DFT results

formula; symmetry; case; functional; remark; result
La4Ag3Zn; P4/mmm, tetragonal; substitutional Au impurity at the Zn site, 1 in 4; optB88-vdW; -; density of electronic states g(E) within roughly 0.4 eV on either side of the Fermi level 1.105 states/eV per atom
CrSeI; P2_1/m, monoclinic; -; HSE06 hybrid DFT; doubtful: it includes the strain energy of another functional's geometry; E_f -0.81 eV per atom
Sn3GeSe4; P2/c; -; MACE-MPA-0 (machine-learned potential); -; mean atomic volume 26.4 Å3/atom
Ru2Co2NiSi10; -; (110)-cut slab, about 9 Å thick (on the ordered crystal's own axes), with Ir for the outermost Co; DFT (PBEsol); -; "⟨dNN⟩ 2.318 Å; vertical height h between the lowest and highest atoms 8.691 Å; first-neighbor distance from a substitutional site to the film's host atoms 2.303 Å"
Sc2TiMnSi2(001) surface; P-4m2, tetragonal; 7.0 Å film; DFT (PBEsol); -; "⟨dNN⟩ 2.596 Å; slab thickness d between the centres of the outermost atoms 4.703 Å; min. internuclear distance 2.542 Å"
Pd4Cu3Ga2; P-3m1; (10-10) surface, 7.2 Å film; r2SCAN meta-GGA; -; work function φ 4.53 eV
BaPt2P3; P2_1/c, monoclinic; substitutional Co impurity at the Pt site (site 1 of 3), 1 in 8; BEEF-vdW; doubtful: it includes the strain energy of another functional's geometry; energy of substitution 1.37 eV
Sr2ZnGeN; P21/m; -; r2SCAN meta-GGA; -; "a-axis length 7.164 Å; lattice parameter b 3.804 Å; c-axis length 9.031 Å; ρ 4.674 g/cm³; ⟨dNN⟩ 2.295 Å; lattice parameter β (conventional cell) 109.1 °"
Hf2VSe3Te3; Cm, monoclinic; freestanding sheet, 1 layer; rVV10; -; E_f -0.69 eV per atom
Ta2Mo; I4/mmm, tetragonal; neutral interstitial H atom, 27-atom cell; HSE06 hybrid DFT; -; density of electronic states g(E) within roughly 0.4 eV on either side of the Fermi level 0.729 states/eV per atom
Y3PdCu2; P4/mmm, tetragonal; -; HISS; -; density of electronic states g(E) within roughly 0.2 eV on either side of the Fermi level 0.607 states/eV per atom
cadmium oxide; Fm-3m, cubic; -; r2SCAN+D4; -; optical transition energy (median) 5.817 eV